DFT results

Crystal & Symmetry & System & Theory & Result \\
\hline
Ge10SiC & Cm & at 4 GPa & HSE06 & density of states within about 0.4 eV of the Fermi level 0.050 states/eV per atom \\
InGa$_{2}$NAs$_{2}$ & P3m1 & - & r2SCAN & density of states within about 0.4 eV of the Fermi level 0.116 states/eV per atom \\
Li7Mg5Ni4Ag2 & Cm & +0.5% biaxial strain in the (001) plane & HSEsol & density of states within about 0.4 eV of the Fermi level 0.317 states/eV per atom \\
NiPdIn$_{2}$ & Pmm2 & (001) in-plane biaxial strain of -0.5% & r2SCAN+rVV10 & density of states within about 0.4 eV of the Fermi level 0.382 states/eV per atom; energy relative to the unstrained cell 0.512 meV/atom; mean in-plane stress, positive in tension -1.067 GPa \\